DFT results

When Br substituting for S (site 2 of 3) in CdCu2S4Si (Pmn21) (substituted fraction x = 1/16) is calculated with hybrid DFT (HSE06), the lattice constant a is 7.639 Å, the lattice constant b is 6.511 Å, the lattice constant c is 6.424 Å, the mean distance from the doped site to its 4 nearest neighbours is 2.640 Å and the change in volume per atom is 2.467 %.

When Ni substituting for Pd in PdCu7 (Fm-3m) (1 in 4) is calculated with MACE-MPA-0 (machine-learned potential), the substitution energy is 0.37 eV.

We ran MACE-MPA-0 (machine-learned potential) on CN2Nb3 (P21) and found that its shear modulus (Hill average) is 152.4 GPa, its Young's modulus (Hill average) is 396.6 GPa, its Poisson's ratio (Hill average) is 0.301, its longitudinal speed of sound in a polycrystal is 8.170 km/s, its transverse speed of sound in a polycrystal is 4.355 km/s and its elastic Debye temperature is 651.7 K.

We ran hybrid DFT (HSE06) on the (100) surface of In3Ga2As3Sb2 (Imm2) (4.3 Å film) and found that its ionization potential is 5.08 eV.

When Se substituting for Ge in chalcopyrite ZnGeP2 (I-42d) (10% Se) is calculated with DFT (r2SCAN), the lattice constant a is 5.461 Å, the lattice constant c is 10.81 Å, the mean distance from the doped site to its 4 nearest neighbours is 2.524 Å and the change in volume per atom is 1.274 %.

When Nb4Rh (10-11) (R-3m) (11.4 Å thick film) is calculated with DFT (r2SCAN), the density of states within about 0.2 eV of the Fermi level is 0.988 states/eV per atom.

We ran DFT-PBEsol on Hf3CuC (Cmcm) and found that its elastic Debye temperature is 337.4 K.

We ran HSE06+D3(BJ) on a neutral As self-interstitial in As (P-3m1) (36-atom supercell, elemental reference states) (remark: doubtful: it includes the strain energy of another functional's geometry) and found that its formation energy is 1.60 eV.

When a neutral Au monovacancy in Au3BaBi3 (P63/m) (28-atom supercell, elemental reference states) is calculated with PET-OMat-S (machine-learned potential), the formation energy is 0.69 eV.

When CdK2SiTe4 (100) (I-42m) (4.2 Å thick film) is calculated with DFT (LDA), the ionization potential is 5.30 eV.

We ran hybrid DFT (HSE06) on Co3Ir3Nb2 (Fmmm) and found that its density of states within about 0.4 eV of the Fermi level is 0.327 states/eV per atom and its energy of mixing from NbIr3 and NbCo3 in the Pm-3m structure is 16.57 meV/atom.

When VSn2S2Se4 (Cm) is calculated with rVV10, the formation energy is -0.44 eV/atom.